Simulation summary

Task: estimate the r2SCAN meta-GGA result for Ca₂(O₂)Cl₃ (C2/m).
Answer: energy above hull (E_hull) 71 meV atom⁻¹, E_coh per atom 4.14 eV per atom and crystallographic density D_x 2.35 g cm⁻³

Task: estimate the r2SCAN meta-GGA result for Sc₂CoAu (P4/mmm).
Answer: modulus of rigidity 53.7 GPa, elastic modulus (E) 139 GPa, Poisson's ratio 0.29, crystallographic density D_x 8.20 g cm⁻³, incompressibility K 110 GPa and universal elastic anisotropy index 0.01

Task: estimate the r2SCAN+rVV10 result for KAg₂HfCl₈ (P1̄).
Answer: Ag-4d N(E_F) per eV per Ag atom 0.28, Hf-5d N(E_F) per eV per Hf atom 0.007 and Cl-3p N(E_F) per eV per Cl atom 0.13

Task: estimate the r2SCAN meta-GGA result for PtAu3 (R-3m).
Answer: D(E_F) 0.37 per eV per atom

Q: What does r2SCAN+U give for Cs₂BaV₃F₁₂ (C2/m)?
A: The average volume per atom is 17 Å³/atom.

Q: What does HSE06 hybrid DFT give for Sr₂BiAlS₅ (Cmc2₁)?
A: The calculated band gap E_g is 2.8 eV.

Q: What does r2SCAN+rVV10 give for VAt2 (P-3m1)?
A: The ΔE to next VB (same spin) is 0.01 eV.

Task: estimate the r2SCAN meta-GGA result for BaLaAg₃ (Cmcm).
Answer: size of the La NMR quadrupolar coupling C_Q 5.22 MHz and frequency of the uppermost La NQR line 1.12 MHz

Task: estimate the r2SCAN meta-GGA result for LuBi(BO3)2 (R-3).
Answer: Lu 5d PDOS per atom integrated over occupied states 1.1, band center ε_5d − E_VBM of occupied Lu states -3.80 eV, Lu 4f PDOS per atom integrated over occupied states 14, band center ε_4f − E_VBM of occupied Lu states -2.14 eV, Bi 6s PDOS per atom integrated over occupied states 1.9 and band center ε_6s − E_VBM of occupied Bi states -8.20 eV

Task: estimate the r2SCAN+rVV10 result for K₂BaHgAs₂ (Pmc2₁).
Answer: ε_1 at 633 nm 9.5 and optical dielectric constant (imaginary part, 633 nm) 11

Q: What does r2SCAN meta-GGA give for NdRu₃B₂ (P6/mmm)?
A: The C11 is 378 GPa, the C12 is 174 GPa, the C13 is 143 GPa, the C33 is 388 GPa and the C44 is 108 GPa.

Q: What does r2SCAN+rVV10 give for GaBr₂F (Pnna)?
A: The Ga 4s PDOS per atom integrated over occupied states is 0.8, the band center ε_4s − E_VBM of occupied Ga states is -6.88 eV, the Ga 4p PDOS per atom integrated over occupied states is 0.8, the band center ε_4p − E_VBM of occupied Ga states is -3.01 eV, the Br 4p PDOS per atom integrated over occupied states is 5.3 and the band center ε_4p − E_VBM of occupied Br states is -1.20 eV.

Task: estimate the HSE06 hybrid DFT result for NaCr₃O₈ (C2/m).
Answer: calculated smallest valence-to-conduction band separation at the same k-point 3.23 eV

Q: What does r2SCAN shifted to the HSE06 gap give for GdAgS₂ (P4₁2₁2)?
A: The static index of refraction (electronic only) is 2.50, the high-frequency dielectric constant ε_∞ is 6.23, the index of refraction n for 589 nm light is 2.67, the Δn (long-wavelength limit) is 0.041, the Δn at 589 nm is 0.049 and the V-number is 10.

Task: estimate the HSE06 hybrid DFT result for nickel(III) phosphate (Pna2₁).
Answer: maximum magnitude of the atomic-sphere moment μ(Ni) 2.08 μ_B and maximum magnitude of the atomic-sphere moment μ(O) 0.14 μ_B

Task: estimate the r2SCAN meta-GGA result for Ba₅AlRh₂O₁₁ (Pnma).
Answer: energy above hull (E_hull) 0.0 meV atom⁻¹, E_coh per atom 5.34 eV per atom and crystallographic density D_x 6.09 g cm⁻³

Task: estimate the r2SCAN meta-GGA result for YPd₉Sn₂ (P4/mmm).
Answer: ε_1 at 633 nm -3.7 and optical dielectric constant (imaginary part, 633 nm) 27

Q: What does r2SCAN meta-GGA give for V₃Co₄Zn (P4/mmm)?
A: The worst-axis resistivity scaling figure of merit ρ_0 × λ is 23.9 ×10⁻¹⁶ Ω m² and the degree of transport spin polarisation is 91 %.

Task: estimate the r2SCAN meta-GGA result for Cr₂ZnC (P6₃/mmc).
Answer: mean atomic spin moment of chromium including its induced spin density 1.57 μ_B

Task: estimate the r2SCAN+rVV10 result for orthorhombic tungsten(VI) fluoride.
Answer: K/G 1.51, compressional wave velocity 2.33 km s⁻¹, transverse wave speed c_T 1.38 km s⁻¹, v_m 1.53 km s⁻¹, θ_Debye 192 K and minimum lattice thermal conductivity κ_min 0.50 W/(m K)

Task: estimate the r2SCAN+U+rVV10 shifted to the HSE06 gap result for FrKMnBr₄ (P2₁/m).
Answer: refractive index at 589 nm normal to the bc plane 1.77, refractive index at 589 nm for light polarized along b 1.77 and refractive index n in the crystallographic c direction at λ = 589 nm 1.79

Q: What does r2SCAN+rVV10 give for PbPdPaSe₃ (P2₁/m)?
A: The density of states effective mass of holes is 12 m0, the N_v at 300 K is 1.1e+21 per cm³ and the ΔE to next VB (same spin) is 0.01 eV.

Q: What does r2SCAN+U give for K2FeF5 (C2/m)?
A: The C44 is 21.5 GPa, the C55 is 21.6 GPa, the C66 is 20.9 GPa, the C15 is 1.5 GPa, the C25 is 1.5 GPa and the C35 is -2.7 GPa.

Q: What does r2SCAN meta-GGA give for Hf₂Co₂In (Immm)?
A: The Hf 5d PDOS per atom integrated over occupied states is 3.1, the normalized first moment of the occupied Hf 5d projected density of states about E_F is -2.44 eV, the Co 3d PDOS per atom integrated over occupied states is 7.8, the normalized first moment of the occupied Co 3d projected density of states about E_F is -2.30 eV, the In 5s PDOS per atom integrated over occupied states is 1.1 and the normalized first moment of the occupied In 5s projected density of states about E_F is -6.86 eV.